{"compound": "amorphous InGaZnO4 of low density (4.75 g/cm³)", "system": "Zn atom (bonded to 4 O; 3.60 Å from the defect) at an O vacancy (charge +2; the missing O was bonded to 3 In and 1 Ga; nearest metals In at 2.0 Å, Ga at 2.2 Å, In at 2.4 Å, In at 2.8 Å and Zn at 3.5 Å)", "method": "DFT-r2SCAN", "remark": "such values missed their lab check; a learned potential made the glass; the sign means little, as η is near 1", "⁶⁷Zn NQCC (C_Q) [MHz]": -25.3, "quadrupolar asymmetry parameter ηQ": 0.96}
{"compound": "the Σ53 (950)[001] symmetric tilt grain boundary in bcc Mo", "method": "DFT-r2SCAN", "nearest-neighbour Mo–Mo spacing (minimum) [Å]": 2.42}
{"compound": "PF2⁻ formation by electron attachment to gas-phase PF2Cl with loss of a neutral chlorine atom", "method": "r²SCAN-D4//ωB97X-D3(BJ)", "remark": "not checked against measurements", "thermochemical threshold Eth(0 K) [eV]": 3.10}
{"compound": "an isolated pair of neutral He and Au atoms", "system": "lowest electronic state found, head-on collision, by centre-of-mass energy", "method": "scalar-relativistic CCSD(T)", "remark": "not checked against measurements", "r_min at 1 eV [Å]": 1.748, "r_min at 3 eV [Å]": 1.417, "r_min at 10 eV [Å]": 1.141, "r_min at 30 eV [Å]": 0.911, "r_min at 100 eV [Å]": 0.671, "r_min at 300 eV [Å]": 0.4796}